crystal & space group & case & method & remark & result \\
\hline
tin(IV) hydride & C2/c, #15 & - & LDA & doubtful: it relaxed to a cell whose proportions differ from the given one's by over 8% & mean atomic volume 13 Å^3/atom \\
Rh-Co-Ru-Ni compound RhCoRu2Ni2 & Cm, #8 & external pressure of 8 GPa & PBEsol & - & calculated bandgap energy 0.0 eV \\
Ti-Ta compound TiTa & Pmmn, #59 & - & PET-OMat-S (machine-learned potential) & - & mean atomic volume 18 Å^3/atom \\
Nb3MoC4 & I4/mmm & - & r²SCAN+SOC & - & mean atomic volume 11 Å^3/atom \\